First-principles data

## KNaGeO3 (space group Pna21, no. 33), (010) surface, K termination above O, from the bulk band edges
r2SCAN results
VBM depth below vacuum: 3.80 eV

## Ga27As26N (space group P1), interstitial H
HSE06 results
trap level Et − Ev (+/0): 1.02 eV
trap depth Ec − Et (+/0): 0.05 eV

## Pb2(BO3)Br (space group P321, no. 150), Se(Br) center, at the allowed chemical potentials that minimize its formation energy
r²SCAN with HSE06 band edges results
ΔHf (EF = E_VBM + Eg/2): 0.44 eV

## In2SeS2 (space group I41md), neutral In vacancy, In-rich
r²SCAN+rVV10 results
defect formation energy without geometry optimisation: 5.68 eV
net moment change: 1 μB

## bixbyite In2O3 (space group Ia-3, no. 206), migration of the Cr interstitial, q=+3, unpaired electrons: 3
HSE06 results
remark: r2SCAN's barrier changed by -0.30 eV from the smaller supercell to the larger, so it may not be converged in the cell's size
3D migration barrier: 1.48 eV

## LaMg3Bi3 (space group R-3, no. 148), Ni(Mg) center
r²SCAN+rVV10 with HSE06 band edges results
zero-phonon energy for electron capture at a centre of charge 0: 0.70 eV
lattice relaxation energy for electron capture by the 0 charge state: 0.18 eV
avg. phonon energy (e⁻ capture at q = 0): 15 meV
Huang–Rhys factor S (lower bound, electron capture, q = 0): 11.7
classical nonradiative multiphonon (NMP) barrier for electron capture in charge state 0: 0.38 eV
peak emission energy Eem for electron capture at charge 0 (if radiative): 0.52 eV

## marcasite-type FeSe2, Br(Se) center
r²SCAN with HSE06 band edges results
emission FWHM at 300 K for hole capture in charge state 0: 0.21 eV

## Ge (space group P43212, no. 96), (100) surface, Ge termination above Ge, Ge and Ge
r2SCAN results
surface energy: 1.02 J m⁻²
experiment: Ge (Fd-3m): surface energy 1.06 J/m² ({111} implied)